Calculated properties

Task: estimate the PBE0-D3(BJ) on r2SCAN+rVV10 geometries result for the reaction Na-O + HF → Na-F + H-O of one molecule with one Na-O bond in Na₂Si₂O₅ (amorphous) (one reaction site selected for a low transition state, bond length 2.55 Å, 5 O on the attacked Na, 1 Si and 3 Na on the leaving O, angles to that bond at O of 84°, 89° and 161°) (remark: a learned potential made the glass).
Answer: calculated Γ-point band gap of the cell before the molecule is introduced 6.20 eV

Task: estimate the G0W0@ωB97X-D3(BJ)//ωB97X-D3(BJ) result for gaseous OsMe (name: methylosmium) (remark: not checked against measurements).
Answer: negative of the energy of occupied level 1 relative to vacuum, counted from the highest, degenerate levels grouped 7.2 eV, negative of the energy of occupied level 2 relative to vacuum, counted from the highest, degenerate levels grouped 7.3 eV, negative of the energy of occupied level 3 relative to vacuum, counted from the highest, degenerate levels grouped 8.7 eV, negative of the energy of occupied level 4 relative to vacuum, counted from the highest, degenerate levels grouped 8.8 eV, negative of the energy of occupied level 5 relative to vacuum, counted from the highest, degenerate levels grouped 9.5 eV and negative of the energy of occupied level 6 relative to vacuum, counted from the highest, degenerate levels grouped 9.9 eV

Task: estimate the HSE06-D3(BJ)//r2SCAN+rVV10 with a ωB97M-V cluster correction result for the reaction O-SiH(NMe2)2* + OH → O-SiH(NMe2)(OH)* + NMe2 (ligand's substitution by a radical; following O-H* + SiH(NMe2)3 → O-SiH(NMe2)2* + HNMe2; the grafted Si is bonded to one O of the surface) on (101) surface of α-cristobalite SiO₂ with 4.9 Q³ silanols per nm² (A_cell = 1.63 nm²) (remark: not checked against measurements; a higher saddle may lie on the way; an electron probably moves, or a bond changes, on adsorption; the surface has already gained unpaired spins).
Answer: forward barrier from the adsorbed state 0.23 eV

Q: What does DFT (r2SCAN) give for an O atom (bonded to 1 Ga and 2 Zn; 3.14 Å from the defect) at interstitial H (charge -1; as H on metal; nearest metals Zn at 1.6 Å, Zn at 1.7 Å, Ga at 3.2 Å, Ga at 3.2 Å and Ga at 3.5 Å) in amorphous oxide of Ga and Zn in the atomic ratio 1:1 (remark: such values missed their lab check; a learned potential made the glass; usually not the lowest form at this charge; includes a lasting rearrangement of the glass)?
A: The C_Q (e²qQ/h) of ¹⁷O is 4.97 MHz and the electric field gradient asymmetry parameter is 0.62.

Task: estimate the hybrid DFT (HSE06) result for a Pd-for-Zn substitution in wurtzite ZnO (charge +1, spin 3/2, about C3v symmetry, nucleus: Zn with 4 O at 1.95 to 2.02 Å, 3.24 Å from the atom with the most spin, mean of 3 alike) (remark: the isotropic part lacks core polarization).
Answer: smallest-magnitude principal value of the ⁶⁷Zn hyperfine tensor -1.51 MHz, ⁶⁷Zn HFC tensor eigenvalue of intermediate magnitude -1.95 MHz and principal component of A(⁶⁷Zn) with the largest absolute value -2.23 MHz

Task: estimate the DFT (r2SCAN) result for Mg on Ta's site in Ta5N6 (P63/mcm) (the lowest of the inequivalent sites) (remark: not checked against measurements; the ideal crystal is unstable in this method).
Answer: defect formation energy of dissolved Mg, chemical potentials fixed by bulk Mg and bulk Ta -1.54 eV

Task: estimate the binary-encounter-Bethe (BEB) theory on G0W0 levels//ωB97X-D3(BJ) result for gaseous Co(OH)2 (name: dihydroxocobalt) (remark: not checked against measurements).
Answer: kiz (Maxwellian, Te = 2 eV) 1.4e-16 m³/s, kiz (Maxwellian, Te = 3 eV) 1.3e-15 m³/s, kiz (Maxwellian, Te = 5 eV) 8.8e-15 m³/s and kiz (Maxwellian, Te = 10 eV) 4.8e-14 m³/s

Task: estimate the r2SCAN with semicore states result for an O atom (bonded to 3 In and 1 Zn at 2.05 to 2.34 Å) in amorphous oxide of In and Zn in the atomic ratio 2:1 (defect-free quenched configuration #8) (remark: such values missed their lab check; a learned potential made the glass).
Answer: C_Q (e²qQ/h) of ¹⁷O -3.50 MHz

Task: estimate the DD-PBE0 on HSE06 geometries result for a pair made of a Nb-for-Zr substitution and a Sr-for-Zr substitution in monoclinic ZrO₂ (charge -2, spin 1/2, about C1 symmetry, nucleus: O with 3 Zr at 2.07 to 2.34 Å and 1 Nb at 2.29 Å, 2.29 Å from the atom with the most spin) (remark: the sign means little, as η is near 1).
Answer: ¹⁷O quadrupole coupling constant -1.14 MHz

Q: What does RPBE ΔSCF on r2SCAN+rVV10 geometries give for a C atom (bonded to 2 H, N and C; C-N 1.47 Å, C-C 1.53 Å; one of 3 alike) of intact adsorbed Zr(NEtMe)4 on bare Ru(0001) (coverage 0.63 per nm²) (remark: not checked against measurements)?
A: The core-level C 1s binding-energy shift (relative to C bonded to 2 H, N and C in gaseous Zr(NEtMe)4, after adding the adsorbate-free surface's work function) is -0.48 eV.

Q: What does DFT (r2SCAN) give for an O atom (bonded to 2 In and 1 Zn; 3.57 Å from the defect) at an O vacancy (charge 0; the missing O was bonded to 3 In and 1 Zn; nearest metals In at 1.8 Å, In at 2.0 Å, Zn at 2.5 Å, In at 2.7 Å and In at 3.5 Å) in amorphous oxide of In and Zn in the atomic ratio 1:3 (remark: not checked against measurements; a learned potential made the glass; it may ionize in a larger cell; with the core hole its sign may differ)?
A: The initial-state oxygen 1s core-electron binding energy minus its mean value in the film without defects is -0.36 eV and the defect-induced initial-state shift in the O 1s binding energy of the same atom is -0.08 eV.

Task: estimate the ωB97M-V/SMD//B3LYP-D4 result for the cleavage of the Si–O bond by H₃PO₄ in water for the Si(OSiH₃)(OH)₂-OSiH₃ cluster model of SiO₂ (6 additional explicit H₂O, etchant at 1 mol L⁻¹, associative reaction path) (remark: this method missed its lab check).
Answer: ΔE‡_elec(gas) contribution to ΔG‡ (25 °C) -39.4 kJ/mol, implicit solvation contribution to the free energy barrier at 25 °C 25.4 kJ/mol, ZPE correction to the activation free energy at 25 °C 19.6 kJ/mol, thermal contribution to the activation enthalpy (excluding zero-point energy) at 25 °C -6.6 kJ/mol and ΔG‡ − ΔH‡ at 25 °C (entropic term, −TΔS‡) 72.7 kJ/mol

Task: estimate the PBEsol on HSE06 geometries result for an Ir-for-Ga substitution in wurtzite GaN (charge +1, spin 1/2, about Cs symmetry, nucleus: Ga with 4 N at 1.93 to 1.99 Å, 3.19 Å from the atom with the most spin, mean of 2 alike).
Answer: e²qQ/h for ⁶⁹Ga 13.6 MHz and Voronoi spin population of the atom 0.001 electrons

Task: estimate the DFT (r2SCAN) result for Ti at the Σ3(111)[11̄0] symmetric tilt CTB of fcc Al (substitutional at Al site, 1.21 solute atoms/nm²) (remark: the solute's site lies off the boundary plane).
Answer: minimum Ti-Al distance 2.81 Å and GB expansion along the plane normal, referenced to the clean GB 0.00 Å

Task: estimate the DFT (r2SCAN) result for B at an interstitial site in diamond (C) (net magnetization 0 μB (q = -1), 1 μB (q = -2), metastable geometry for q = -1) (remark: the same atoms are lower as another defect; one charge would lose its carrier to a band; such values missed their lab check).
Answer: emission linewidth at 0 K for hole capture by the -2 charge state 0.27 eV

Task: estimate the DD-PBE0 on HSE06 geometries result for a Sc-for-Al substitution in alpha-Al₂O₃ (charge -1, spin 1/2, about C1 symmetry, nucleus: Sc with 6 O at 2.04 to 2.19 Å, part of the defect and with the most spin) (remark: transition-metal guests' couplings missed their lab check; the orbital term is left out, and may be large).
Answer: isotropic ⁴⁵Sc hyperfine coupling constant A_iso -73.8 MHz and b(⁴⁵Sc) (where A∥ = a + 2b) 40.3 MHz

Q: What does DFT (r2SCAN) give for S transport along the coincidence interface of Mo(110) with TiN(111), Ti-terminated (surface cell ratio 14:13, misorientation 0.8°, ε1 = 0.2% and ε2 = -2.7% in TiN) (remark: this method missed its lab check; an idealized interface)?
A: The total activation energy for diffusion along [1̄11] is 2.45 eV, the total activation energy for diffusion along [11̄2] is 2.45 eV, the change in diffusion activation energy from bulk to boundary (direction of lowest activation energy) is -0.44 eV and the Ea,gb(min) − Ea,bulk + ΔE_seg is -1.91 eV.

Q: What does r2SCAN with semicore states give for an O atom (bonded to 4 In at 2.13 to 2.23 Å) in a-In₂O₃ (defect-free quenched configuration #7) (remark: such values missed their lab check; a learned potential made the glass)?
A: The C_Q (e²qQ/h) of ¹⁷O is 1.20 MHz.

Task: estimate the DFT (r2SCAN) result for a free-standing 1.2 nm thick (11-20) film of Ni2Al3 (P-3m1) (6 atomic layers) (remark: not checked against measurements).
Answer: formation energy per atom relative to the parent bulk crystal at 0 K 0.263 eV per atom and excess energy normalized by the nominal surface area at 0 K 1.88 J/m2

Q: What does RPBE//r2SCAN+rVV10 give for the reaction H2O(g) → O(surface) + H2(g) on H-passivated Ge(100)-(2×1), one H per dimer atom, with 12.5 O per nm² adsorbed (1.28 nm² slab cell) (remark: r2SCAN+rVV10 missed its lab check on metals; a rebuilt layer, which a real surface needn't reach)?
A: The ΔEr averaged over coverage from 0 to this value is 0.01 eV.

Q: What does optB88-vdW//rev-vdW-DF2 give for the reaction Ni(CH2CHCH2)(Cp)* → Ni(CH2CHCH2)* + (Cp)* on Si-terminated NiSi2(111) precovered with 15.6 Ni per nm² (slab cell with a surface area of 1.15 nm²) (remark: the same calculation in rev-vdW-DF2 missed its lab check on clean surfaces' barriers; close to its periodic image, so may depend on the cell's size; it binds differently on the clean surface; the clean surface's value is doubtful)?
A: The ETS(covered) − ETS(clean), both relative to the gas phase is -0.79 eV.

Task: estimate the DFT (PBEsol) result for the Mn_Si substitutional defect at the (101) twin boundary of MnP-type NiSi (solute coverage 1.98 atoms/nm²) (remark: a lower structure may exist).
Answer: Mn dopant magnetic moment 3.59 μB

Task: estimate the binary-encounter-Bethe (BEB) theory on Hartree-Fock orbitals with an ωB97M-V threshold result for gaseous C5Me5 (name: pentamethylcyclopentadienyl radical) (remark: not checked against measurements).
Answer: total electron-impact ionization cross section at 8 eV 0.224 Å² and total electron-impact ionization cross section at 10 eV 0.952 Å²

Q: What does PBEsol on HSE06 geometries give for a pair made of S on a lattice site and Te on a lattice site in diamond cubic Si (charge +1, spin 1/2, about Cs symmetry, nucleus: Si with 4 Si at 2.35 to 2.37 Å, 5.87 Å from the atom with the most spin, mean of 2 alike) (remark: probably depends on the cell's size; sensitive to the k-mesh)?
A: The Voronoi spin population of the atom is 0.007 electrons.

Task: estimate the r2SCAN+rVV10//rev-vdW-DF2 result for the reaction chd* → cyclo[CH2CHCHCHCHCH]* + H* on Mo(110) precovered with 1.1 PhMe per nm² (1.75 nm² cell, chd: 1,3-cyclohexadiene) (remark: the same calculation in rev-vdW-DF2 missed its lab check on clean surfaces' barriers; any barrier to entering the layer is left out).
Answer: ETS − E(gas-phase reactant) -2.53 eV

Task: estimate the PBEsol ΔSCF on r2SCAN+rVV10 geometries result for a C atom (bonded to 3 H and C; C-C 1.52 Å) of intact adsorbed Ru(EtCp)2 on clean β-Si₃N₄(0001) slab (at a coverage of 0.67/nm²) (remark: its lab check passed, but had no case like this; the surface is metastable, as it has a lower form; partly dissociated, with a bond stretched by over 18%).
Answer: C 1s binding energy (referenced to the vacuum level of the adsorbate-free surface, calibrated to one measured line) 291.49 eV

Task: estimate the r2SCAN+rVV10 result for an O atom (bonded to C, and to 3 Cu of the surface) of intact adsorbed OCH3 on pristine Cu(111) (at a coverage of 1.14/nm²).
Answer: internuclear distance of the oxygen-carbon bond 1.43 Å, O–Cu bond length to the surface 2.00 Å and z coordinate relative to the highest non-hydrogen atom of the slab without adsorbate 1.3 Å

Q: What does hybrid DFT (HSE06) give for Hf₀.₂₅Zr₀.₇₅O₂ in the tetragonal P42/nmc structure with Y replacing 6.25% of the cations, charge-balanced by vacancies on 1.56% of the O sites (fully relaxed Zr₂₃Hf₇Y₂O₆₃ supercell, one special quasi-random structure) (remark: the same calculation in r2SCAN+rVV10 missed its lab check)?
A: The mean static dielectric constant at fixed strain is 47.9, the ε_min^S (static, smallest principal value) is 20.9, the intermediate principal static dielectric constant at constant strain is 57.6 and the maximum principal value of the clamped static dielectric tensor (constant strain) is 65.2.

Q: What does TASK on r2SCAN+rVV10 geometries give for Mn-substituted 2H-WS₂ (P63/mmc, 4.17% of W replaced, N_Mn = 7.7×10²⁰ cm⁻³) (bulk layered, fixed cell of the undoped crystal (r2SCAN+rVV10), periodic neutral dopants, C2v site, SOC excluded) (remark: not checked against measurements; another form is close in energy, and other methods may prefer it; the valence band edge is ill-defined)?
A: The mean position of the minority-spin Mn d resonance in the conduction band with respect to the valence band top is 1.91 eV, the lowest energy of the minority-spin Mn d-like level lying in the conduction band, measured from the valence-band maximum is 1.26 eV, the top of the spin-minority Mn d states lying in the conduction band relative to the valence band maximum is 2.29 eV, the electron occupancy of the spin-down (minority) Mn d level in the conduction band is 0.0 % and the localisation on Mn of the minority-spin Mn d level resonant in the conduction band is 44 %.

Task: estimate the optB86b-vdW on r2SCAN geometries result for vacancy-mediated Rh diffusion in N2 Ta1 Ti1 (I4₁/amd, no. 141) (alloy with ordered site occupancy, diffusing atom at a N lattice site, forming a pair with a missing N atom) (remark: not checked against measurements; activation energies built on it missed their lab check).
Answer: activation energy for migration in three dimensions 2.67 eV and highest saddle-point energy for solute jumps, relative to the most stable solute–vacancy pair 1.24 eV

Q: What does DFT (r2SCAN) give for a free-standing (001) nanofilm (thickness 1.99 nm) of Al3 Hf1 (I4/mmm, no. 139) (D0₂₂ structure, 9 atomic layers, Al-terminated on both faces) (remark: this method missed its lab check on elements' work functions)?
A: The Φ is 4.28 eV.

Task: estimate the HSE06 (partly with r2SCAN force constants) + T-matrix and Boltzmann transport result for Sb on Ga's site in ZnInGaO4 (R3m) (ordered model, charge +2, no free-carrier scattering, 1e20 defects/cm³) (remark: the same calculation in r2SCAN missed its lab check on dopants that give free carriers; the defect's scattering is probably a little low; the real, disordered material conducts heat much less well).
Answer: lattice thermal conductivity along the c axis at 300 K 16.7 W/mK